DFT results

formula & space group & method & remark & result \\
\hline
Sr6V5C5F12 & P-4m2, #115 & r²SCAN & - & cell volume per atom 14.0 Å³/atom \\
barium lutetium titanium oxide (Ba6Lu2Ti4O17) & P63/mmc, #194 & r2SCAN+U & - & cell volume per atom 15.4 Å³/atom \\
magnesium manganese silicide (MgMnSi) & Pnma, #62 & r²SCAN & - & E_form -0.22 eV atom⁻¹ \\
Mg6Cr2S9 & P-31m & r²SCAN & the magnetic order is undecided & magnetic moment per atom 0.35 μ_B/atom \\